Computed values

Q: What does r2SCAN give for an O atom (bonded to 1 Ga and 3 Zn; 3.16 Å from the defect) at an O vacancy holding one H (charge -1; as H on metal; the missing O was bonded to 1 Ga and 3 Zn; nearest metals Zn at 1.8 Å, Zn at 1.9 Å, Ga at 2.3 Å, Zn at 2.4 Å and Zn at 3.3 Å) in amorphous GaZnO_x (Ga/Zn = 1/2) (remark: such values missed their lab check; a learned potential made the glass; metals trap two of the electrons, and in HSE06 such forms are almost never as stable as charge +1; includes a lasting rearrangement of the glass)?
A: The nuclear quadrupole coupling constant C_Q of ¹⁷O is -3.63 MHz and the electric-field-gradient (EFG) asymmetry η is 0.40.

Task: estimate the r2SCAN result for the (H_i + W_Hf) complex in monoclinic HfO2 (net spin 2 μB at charge +1 and 1 μB at charge 0, in a metastable form at charge +1) (remark: the spin is unsure; a lower electronic state was found; one vibration describes it poorly; from an extrapolated curve; such values missed their lab check).
Answer: Huang–Rhys factor S for relaxation in charge state 0 from the geometry of charge state +1 36

Task: estimate the HSE06 on r2SCAN geometries result for a Zn atom (bonded to 5 O; 3.81 Å from the defect) at an O vacancy holding two H (charge +2; as one H on metal and a hydroxyl; the missing O was bonded to 3 Ga and 1 Zn; nearest metals Ga at 1.8 Å, Ga at 2.0 Å, Ga at 2.4 Å, Zn at 2.7 Å and Ga at 3.5 Å) in amorphous oxide with a metal composition of In:Ga:Zn = 1:4:1 (remark: such values missed their lab check; a learned potential made the glass; the sign means little, as η is near 1).
Answer: ⁶⁷Zn quadrupolar coupling constant C_Q -11.5 MHz

Task: estimate the r2SCAN result for an O atom (bonded to 3 Ga; to 3 Ga and 1 Zn without the defect; 2.86 Å from the defect) at an O vacancy holding one H (charge +1; as H on metal; the missing O was bonded to 3 Ga; nearest metals Ga at 1.8 Å, Ga at 1.8 Å, Ga at 2.0 Å, Zn at 2.9 Å and Ga at 3.0 Å) in amorphous GaZnO_x (Ga/Zn = 5/1) (remark: not checked against measurements; a learned potential made the glass; without the cell's charged background, about 0.2 eV higher per unit of positive charge; with the core hole its sign may differ).
Answer: initial-state O 1s core-level binding energy shift relative to the O average in the defect-free film 0.71 eV and initial-state chemical shift of the O 1s XPS binding energy from the same atom's defect-free value -0.02 eV

Q: What does LAK on r2SCAN geometries give for Si:Be (Fd-3m, [Be] = 7.7×10²⁰ cm⁻³, 1.56% of Si sites) (periodic array of neutral dopants, at the undoped r2SCAN lattice, no spin-orbit coupling) (remark: the same calculation in HSE06 missed its lab check)?
A: The calculated E_g(charged) − E_g(neutral) for the undoped host with as many holes in jellium is 0.032 eV, the Drude effective mass of the pure host with as many valence-band holes on a homogeneous negative background is 0.411 m_e and the bare plasma energy of the undoped host with the same number of holes in jellium is 2.28 eV.

Q: What does rev-vdW-DF2 give for diffusion of the interstitial O in bulk Al3Sc (remark: the same calculation in r2SCAN missed its lab check)?
A: The migration energy barrier is 0.50 eV.

Q: What does r2SCAN ΔSCF give for an O atom (neighbours Ga at 1.84 Å (which has 4 O), Zn at 1.93 Å (4 O), Zn at 1.96 Å (4 O)) in amorphous oxide with a metal composition of In:Ga:Zn = 1:2:1 (defect-free, quenched sample 8) (remark: not checked against measurements; a learned potential made the glass)?
A: The O 1s chemical shift in binding energy, referenced to the average of all O sites in the defect-free film is 0.05 eV.

Q: What does r2SCAN give for a Ga atom (bonded to 5 O; 2.46 Å from the defect) at interstitial H (charge +1; as a hydroxyl; nearest metals Ga at 2.5 Å, Ga at 2.5 Å, Ga at 2.7 Å, Ga at 2.9 Å and Ga at 3.1 Å) in amorphous Ga2O3 (remark: such values missed their lab check; a learned potential made the glass)?
A: The C_Q (e²qQ/h) of ⁷¹Ga is 7.2 MHz and the electric-field-gradient (EFG) asymmetry η is 0.64.

Q: What does PBEsol give for the band of the Si-O stretch of O bonded to Hf and Si (mixed with the bend of OH bonded to Si; 2 modes per cell) at the reacting site before the step O-H* + O-Hf(NEtMe)3* → (O)2Hf(NEtMe)2* + HNEtMe (earlier: Hf(NEtMe)4 binds at O-H and loses NEtMe as HNEtMe) on amorphous SiO2 surface with 4.1 OH groups per nm² (1.5 nm² cell) (remark: not checked against measurements; one small patch, and a learned potential made the glass; rough, from few k-points)?
A: The in-plane IR intensity per cell (x + y) is 310 km/mol.

Q: What does r2SCAN on HSE06 geometries give for Al on Zr's site next to Ta on Hf's site in HfZrO4 [Pc] (polar orthorhombic phase, Hf and Zr in alternate (001) planes, charge +1, spin 1/2, about C1 symmetry, nucleus: Al with 6 O at 1.92 to 1.98 Å, part of the defect, 1.96 Å from the atom with the most spin) (remark: a lower, rearranged state exists)?
A: The ²⁷Al C_Q is 3.02 MHz and the local spin population from Voronoi analysis is -0.009 electrons.

Task: estimate the LAK on r2SCAN geometries result for an H atom (neighbours Ga at 1.60 Å (which has 3 O), In at 1.94 Å (5 O); nearest O at 2.62 and 2.62 Å) at an O vacancy holding one H (charge +1; as H on metal; the missing O was bonded to 1 In and 2 Ga; nearest metals Ga at 1.7 Å, In at 2.0 Å, Ga at 2.6 Å, Ga at 3.3 Å and In at 3.4 Å) in amorphous InGaO_x (In/Ga = 1/2) (remark: such values missed their lab check, which had only other elements; a learned potential made the glass).
Answer: nuclear quadrupole coupling constant C_Q of ²H 0.101 MHz and electric-field-gradient (EFG) asymmetry η 0.11

Q: What does HSE06-D3(BJ)//r2SCAN+rVV10 give for the etch step (*Ge)GeCl3 + H(g) → *Ge• + GeHCl3(g) (H• breaking the last Ge-Ge back bond) on Ge(111) with one H bonded to every outermost Ge atom (1.25 nm² cell) (remark: this method missed its lab check on barriers; its electronic state is in doubt; semilocal DFT tends to lower or remove radicals' barriers)?
A: The ΔE‡ relative to the adsorbed state is 0.41 eV, the saddle-point energy relative to the separated reactants is 0.40 eV, the reverse barrier from an intermediate is 0.99 eV and the maximum energy climb along the path through desorption, from any state to a later one is 0.48 eV.

Task: estimate the rev-vdW-DF2 result for Ni(acac)2 adsorbed on Al/Ni-terminated NiAl(110) precovered with 7.3 CH3 per nm² (1.64 nm² cell, acac: acetylacetonate) (remark: a rough estimate, and no saddle).
Answer: energy required to push the molecule through the adsorbed layer, relative to the gas 0.18 eV

Q: What does PBEsol at r2SCAN's lattice give for the (H_i + V_O) complex in alpha-quartz GeO2 (charge +1, C1 symmetry)?
A: The H-O bond distance at the defect site is 1.022 angstrom and the H···O distance from the defect H atom to the nearest acceptor it points toward is 1.756 angstrom.

Task: estimate the RPBE on r2SCAN geometries result for iridium diffusing by the vacancy mechanism in WC [P-6m2] (on W's site, paired with a vacancy of W) (remark: not checked against measurements; activation energies built on it missed their lab check).
Answer: migration barrier within the (001) plane 4.03 eV, upper bound on the barrier to 3D long-range migration, E_m 4.23 eV and peak energy of the highest impurity–vacancy exchange step, measured from the most strongly bound impurity–vacancy pair 4.03 eV

Task: estimate the optB86b-vdW on r2SCAN geometries result for a Co_Mo center in AlMo3 [Pm-3n] (rich limits set by the pure elements or spontaneous vacancies, ignoring other compounds) (remark: not checked against measurements).
Answer: Co impurity formation energy in the Mo-rich limit, referenced to bulk Co 1.01 eV and Co impurity formation energy in the Al-rich limit, referenced to bulk Co 0.71 eV

Task: estimate the r2SCAN result for a Zn atom (bonded to 4 O at 1.93 to 2.02 Å) in amorphous GaZnO_x (Ga/Zn = 1/5) (defect-free, quenched sample 7) (remark: such values missed their lab check; a learned potential made the glass; the sign means little, as η is near 1).
Answer: ⁶⁷Zn quadrupolar coupling constant C_Q -16.9 MHz and electric-field-gradient (EFG) asymmetry η 0.98

Q: What does HSE06 give for N on C's site next to Sn on C's site in C [Fd-3m] (charge 0, spin 1/2, about Cs symmetry, nucleus: C with 3 C at 1.49 to 1.50 Å, with the most spin)?
A: The isotropic HFCC for ¹³C is 175 MHz, the dipolar ¹³C hyperfine coupling constant T (A∥ = a_iso + 2T) is 66.4 MHz, the local spin population from Voronoi analysis is 0.562 electrons, the N_s↑ − N_s↓ in the atom's PAW sphere is 0.036 electrons and the site-projected net spin of p character (PAW sphere) is 0.361 electrons.

Q: What does r2SCAN+rVV10 give for tetragonal Hf0.5Zr0.5O2 (P42/nmc) doped with nitrogen on 3.12% of the anion sites, charge-balanced by oxygen vacancies on 1.56% of the O sites (clamped to the polar phase's (111) plane at +2% biaxial strain, in its own lowest orientation, one quasi-random Hf16Zr16O61N2 cell) (remark: not checked against measurements; the tetragonal cell is distorted, and is tetragonal only on average)?
A: The shortest pseudocubic lattice parameter is 5.103 angstrom, the intermediate axis length of the pseudocubic unit cell is 5.116 angstrom and the long-axis lattice parameter of the pseudocubic cell is 5.201 angstrom.

Q: What does r2SCAN give for substitutional Mn on the B site at the P-core 30° Shockley partial in BP [F-43m] (Burgers vector 1/6⟨112⟩, line along ⟨110⟩, glide plane (111), core structure: glide set, with its core atoms paired along the line, one defect per 12.8 Å of line)?
A: The shortest interatomic distance to Mn at the core in charge state 0 is 2.24 angstrom, the q_Löwdin(Mn) at the dislocation core, defect charge q = 0 is 0.88 e, the m_Hirshfeld(Mn) at the dislocation core, q = 0 is 3.36 μ_B, the distance from the dislocation core center to the most stable site, q = 0 is 2.5 angstrom and the excess Voronoi volume, in the undecorated dislocation core, of the lowest-energy site for defect charge 0 is 5.9 %.

Task: estimate the rev-vdW-DF2 result for the reaction AlH(EtCp)* → AlH* + (EtCp)* on Al/Ru-terminated RuAl(110) (remark: this method puts whole depositions too far uphill; an adsorbate's ring lies on the surface, and has nearly left its metal).
Answer: reaction energy with each species adsorbed separately -0.09 eV

Task: estimate the r2SCAN result for the (Li_Zn + Al_Ga) complex in ZnGaInO4 [P2/m] (with its cations ordered, net spin 1 μB at charge 0 and 0 μB at charge -1) (remark: the pair isn't bound at some charges; depends on the cell's size; from an extrapolated curve; such barriers missed their lab check, and real ones can be far lower).
Answer: classical electron-capture energy barrier from the crossing of the configuration-coordinate curves, initial charge 0 1.13 eV, Marcus activation energy for electron capture by the defect in charge state 0 1.68 eV, classical thermal barrier for hole capture from the 1D configuration-coordinate model, starting charge state -1 0.03 eV and non-radiative hole-capture barrier by Marcus theory, starting from charge state -1 0.04 eV

Task: estimate the HSE06//r2SCAN+rVV10 result for the removal of one surface atom as LaF3(g) on F-bearing fluorinated hexagonal La2O3(0001), restructured, after 5.0 HF/nm² have adsorbed (1.20 nm² cell) (remark: not checked against measurements; a rebuilt layer, which a real surface needn't reach; an upper bound).
Answer: removal energy at the easiest site found, with any ligands taken from the surface 4.08 eV

Q: What does PBEsol give for Ca at the Σ7 (321)[-111] symmetric tilt grain boundary in bcc Mo (one solute atom per 0.93 nm²) (remark: the same calculation in r2SCAN missed its lab check)?
A: The lowest segregation energy, referenced to a substitutional site in bulk Mo (negative values favour segregation) is -1.61 eV.